Simulation summary

Within rev-vdW-DF2//r²SCAN+rVV10, SH adsorbed on silanol-terminated α-cristobalite SiO2(101), 4.9 single (non-geminal) silanols per nm² (coverage 0.61 per nm², intact) (remark: the same calculation in r2SCAN+rVV10 missed its lab check) is found to have a binding energy to the surface (negative if bound) of -0.40 eV.